* a P vacancy near the interface of pseudomorphic In0.5Ga0.5P on GaAs(001), 3.5 Å into the In0.5Ga0.5P from interface 1, at a site bonded to 2 Ga + 2 In: HSE06 (remark: one site in one model) integrated spin density in charge state 0 1 μB, nearest In–In spacing across the vacancy for q = 0 3.00 Å, highest Hirshfeld atomic spin density, on Ga, q = 0 0.36 μB
* amorphous InGaZnO4 with 6.9 OH per nm², band of the bend of OH bonded to In and Zn (the lower in wavenumber of 2 such; one mode per cell) at the reacting site before the step O-H* + AlMe3 → O-AlMe2* + CH4, 1.2 nm² cell: r2SCAN+rVV10 (remark: such values missed their lab check in r2SCAN+rVV10; one small patch, and a learned potential made the glass; less sure, as it couples to atoms that were held) harmonic frequency 589 cm^-1, harmonic wavenumber ν̃ of the deuterated analogue (D instead of H) 454 cm^-1
* tantalum carbide (Fm-3m, No. 225), Cd_C, rich limits from the elemental reference phases or the onset of spontaneous vacancy formation, neglecting secondary compound phases: r2SCAN (remark: not checked against measurements) solution energy of Cd under Ta-rich conditions, relative to bulk Cd 7.08 eV, solution energy of Cd under C-rich conditions, relative to bulk Cd 7.71 eV
* fluorinated anatase TiO2(001) carrying 4.7 atop F per square nanometre, etch step HF(g) → F (on 1 Ti) + H (on 1 O), with the surface's Ti-F formed (HF splitting its H-F bond, starting over Ti and O), 1.28 nm² surface cell: HSE06-D3(BJ)//r2SCAN+rVV10 (remark: not checked against measurements) activation energy Ea, referenced to the adsorbed state 0.16 eV, saddle-point energy relative to the separated reactants -0.11 eV, reverse barrier 0.59 eV, maximum energy climb along the reaction path, from any state to a later one 0.16 eV